Calculated properties

crystal & space group & case & theory & remark & result \\
\hline
cubic ordered Ba$_{0.5}$Sr$_{0.5}$Zr$_{0.5}$Ti$_{0.5}$O$_{3}$ & F$\bar{4}$3m, No. 216 & +4.5% uniaxial strain along [001], other dimensions held & rigid-ion Morse (force field) & - & energy relative to the unstrained cell 19.39 meV/atom; uniaxial stress, positive in tension 9.319 GPa \\
rhombohedral K$_{4}$HgP$_{2}$ & R$\bar{3}$m, No. 166 & +1% biaxial strain in the (11-20) plane & CHGNet 0.3.0 (machine-learned potential) & - & energy relative to the unstrained cell 0.500 meV/atom; mean in-plane stress, positive in tension 0.217 GPa \\
monoclinic ordered H$_{3}$In$_{0.5}$Ga$_{0.5}$NF$_{3}$ & Cm, No. 8 & -2% biaxial strain in the (001) plane & r2SCAN & - & energy relative to the unstrained cell 2.330 meV/atom; mean in-plane stress, positive in tension -1.433 GPa \\
rhombohedral Hf$_{2}$NbMo$_{3}$ & R$\bar{3}$m, No. 166 & -2% biaxial strain in the (0001) plane & PET-MAD-S 1.6 (machine-learned potential) & - & energy relative to the unstrained cell 14.88 meV/atom; mean in-plane stress, positive in tension -6.529 GPa \\
rhombohedral Ca$_{3}$NiMnO$_{6}$ & R$\bar{3}$c, No. 167 & -1.2% biaxial strain in the (11-20) plane & MACE-MPA-0 (machine-learned potential) & not the ground state & energy relative to the unstrained cell 2.647 meV/atom; mean in-plane stress, positive in tension -3.044 GPa \\
GeSi5 & C222 & -1.5% biaxial strain in the (001) plane & PBEsol & - & energy relative to the unstrained cell 4.875 meV/atom; mean in-plane stress, positive in tension -2.562 GPa \\
monoclinic Ge$_{3}$As$_{2}$Sb & C2/m, No. 12 & +1.5% biaxial strain in the (001) plane & rev-vdW-DF2 & - & energy relative to the unstrained cell 3.245 meV/atom; mean in-plane stress, positive in tension 1.411 GPa \\
hexagonal ordered Cd$_{0.5}$Zn$_{0.5}$S$_{0.5}$Se$_{0.5}$ & P6$_{3}$mc, No. 186 & +2% biaxial strain in the (10-10) plane, other dimensions held & PET-OMAD-S+D3(BJ) (machine-learned potential) & - & energy relative to the unstrained cell 8.089 meV/atom; mean in-plane stress, positive in tension 2.736 GPa \\
Sc5Ge3 & P63/mcm & +3% biaxial strain in the (0001) plane & r2SCAN+SOC & - & energy relative to the unstrained cell 25.87 meV/atom; mean in-plane stress, positive in tension 6.466 GPa \\
orthorhombic K$_{2}$SI$_{3}$Br$_{3}$ & Fmm2, No. 42 & +2.4% biaxial strain in the (001) plane & r2SCAN & - & energy relative to the unstrained cell 1.879 meV/atom; mean in-plane stress, positive in tension 0.337 GPa \\
Fe5PtCoNi3 & P4mm & +1.6% biaxial strain in the (001) plane & MACE-MPA-0 (machine-learned potential) & - & energy relative to the unstrained cell 2.680 meV/atom; mean in-plane stress, positive in tension 2.105 GPa \\
triclinic ordered Sn$_{0.5}$Ge$_{0.5}$Se$_{0.125}$S$_{0.125}$Te$_{0.75}$ & P$\bar{1}$, No. 2 & +1.2% biaxial strain in the (001) plane & PBEsol & - & energy relative to the unstrained cell 2.504 meV/atom; mean in-plane stress, positive in tension 1.278 GPa \\
rhombohedral Bi$_{2}$Se$_{2}$Te & R3m, No. 160 & +3% biaxial strain in the (0001) plane, other dimensions held & r2SCAN+D3(BJ) & - & energy relative to the unstrained cell 16.48 meV/atom; mean in-plane stress, positive in tension 2.713 GPa \\
HgCdSeTe & P3m1 & -1.2% uniaxial strain along [1-100] & PBEsol & - & energy relative to the unstrained cell 0.492 meV/atom; uniaxial stress, positive in tension -0.418 GPa \\
orthorhombic ordered Sn$_{0.25}$Ge$_{0.75}$Se$_{0.75}$Te$_{0.25}$ & Amm2, No. 38 & +1% biaxial strain in the (100) plane & PBEsol & - & energy relative to the unstrained cell 1.352 meV/atom; mean in-plane stress, positive in tension 0.960 GPa; median energy of the optical transitions 1.575 eV \\
orthorhombic LaCuAg$_{3}$Si$_{2}$ & Amm2, No. 38 & +1.5% biaxial strain in the (001) plane & PBEsol & doubtful & energy relative to the unstrained cell 2.685 meV/atom \\